## Ti6Mo2CuNi3 (space group I4mm)
LDA results
remark: doubtful: it includes the strain energy of another functional's geometry
excess enthalpy over a mechanical mixture of P4/mmm Ti3MoCu2 and P4/mmm Ti3MoNi2: 2.915 meV per atom